Simulation summary

r2SCAN+rVV10 run on PrGdCl3 (C2/m, no. 12) finished: E(VB) − E(VB−1) in the spin channel of the valence-band maximum = 0.14 eV
r2SCAN meta-GGA run on Ag2Ru2O7 (C2/m) finished: E(VB) − E(VB−1) in the spin channel of the valence-band maximum = 0.02 eV
r2SCAN+U+rVV10 run on CsKMnI4 (P2_1/m, no. 11) finished: E(VB) − E(VB−1) in the spin channel of the valence-band maximum = 0.01 eV
r2SCAN+U run on Ba2CeUO6 (I4/m, no. 87) finished: E(VB) − E(VB−1) in the spin channel of the valence-band maximum = 2.91 eV, absolute VBM↑–VBM↓ separation = 1.65 eV